Simulation summary

- bare (110) face of tungsten, reaction HfCl4 → HfCl3* + Cl* at a full inhibitor layer of methanesulfonic acid (bound by MeSO3H → CH3SO3* + ½ H2; 6.1 per nm²), less one molecule per cell,, surface cell area 1.48 nm², p = 10 Pa: transition-state theory on r2SCAN+rVV10 (remark: not checked against measurements; from a constrained structure, not a true saddle; the inhibitors move aside, over an unknown barrier; the product can fall back, so it assumes a further step that takes 1 s; the top may be a constrained point on the way into the layer; with estimated vibrations) log10 of the net rate per site in s⁻¹, ignoring competing reactions (150 °C) 1.5, log10 of the net rate per site in s⁻¹, ignoring competing reactions (250 °C) -1.1, log10 of the net rate per site in s⁻¹, ignoring competing reactions (350 °C) -3.1